Calculations on Ti substituting for Sc in BaSc2Pt2 (space group I4/mmm) (1 in 10) with PBEsol (remark: doubtful: the average over energy may be far from the value at the Fermi level itself, and can even change the other way) yield an electronic DOS in a window of about ±0.4 eV centered on the Fermi energy of 0.836 states/eV per atom.
Calculations on Y substituting for Ce in CeMnNi4 (space group F-43m) (1 in 4) with TM yield an electronic DOS in a window of about ±0.4 eV centered on the Fermi energy of 0.889 states/eV per atom, a spin polarization near the Fermi level of -36.97 %, a M_tot per cell of 20.02 Bohr magnetons and a maximum local spin moment of 3.835 Bohr magnetons.
Calculations on Ni_Ir (next to 12 Ir) in Ir3Rh (space group P4/mmm, No. 123) (1 of 24 replaced) with PBEsol yield an electronic DOS in a window of about ±0.4 eV centered on the Fermi energy of 1.061 states/eV per atom.
Calculations on Ca2RhAl3 (space group R-3m, No. 166) with HSE12s+SOC yield an electronic DOS in a window of about ±0.4 eV centered on the Fermi energy of 0.408 states/eV per atom.
With r²SCAN-L, we obtain for neutral V_Ni in TaNiGe (space group P-62m, No. 189) (27-atom simulation cell) an electronic DOS in a window of about ±0.4 eV centered on the Fermi energy of 0.613 states/eV per atom.
With BEEF-vdW, we obtain for Sn_Ni (4-fold site) in CuNi5Se8 (space group F-43m, No. 216) (with 5% tin) an electronic DOS in a window of about ±0.4 eV centered on the Fermi energy of 0.689 states/eV per atom.
Calculations on In2CuAu3Sn3 (space group P3m1, No. 156) with HLE17 yield an electronic DOS in a window of about ±0.4 eV centered on the Fermi energy of 0.367 states/eV per atom.
With OFR2, we obtain for neutral Pd_In in La3Pd2CuIn3 (space group P31m, No. 157) (27-atom simulation cell) an electronic DOS in a window of about ±0.4 eV centered on the Fermi energy of 0.618 states/eV per atom.